First-principles data

Calculations on Ca2Cu3O5 [Cmmm] with v2-sregTM yield a DOS within ~0.2 eV of EF of 0.300 states/eV per atom.
With WC, we obtain for a slab model of the (110) surface of Mg8La (~14 Å slab cut parallel to {100} of the cubic parent structure, with Ca occupying the outermost Mg sites) a DOS within ~0.2 eV of EF of 0.736 states/eV per atom.
With r2SCAN meta-GGA, we obtain for a (010)-oriented surface of ScZrGa4 [Imm2] (6.6 Å slab) a DOS within ~0.2 eV of EF of 0.538 states/eV per atom.
With r²SCAN+SOC, we obtain for a (11-20)-oriented surface of Mg4PtSi2 [R-3m] (8.8 Å slab) a DOS within ~0.2 eV of EF of 0.425 states/eV per atom.
With DFT-LDA, we obtain for oxygen-site phosphorus in 3R-YCuO2 (1 out of 26) a theoretical largest energy gap near the Fermi level of 1.849 eV and a theoretical occupied-unoccupied gap of 0.000 eV. Experimentally, undoped YCuO2 (phase not stated) has an optical gap of 3.5 eV.
Calculations on a (010)-oriented surface of gallium(III) sulfide [Cm] (7.3 Å slab) with HSE06 hybrid DFT (remark: doubtful: the cells may differ in a second way, such as a distortion that only some of them made, so their differences needn't come from the stated change) yield an electron affinity of 3.52 eV.
Calculations on aluminum-site cadmium (site 5 of 5) in TiNiAl5 [R3m] (1 out of 20) with r2SCAN meta-GGA yield a DOS within ~0.4 eV of EF of 0.503 states/eV per atom.
With TM, we obtain for rhodium-site ruthenium (site 2 of 2) in HfNbRh6 [P-6m2] (1 out of 18) a DOS within ~0.4 eV of EF of 0.834 states/eV per atom.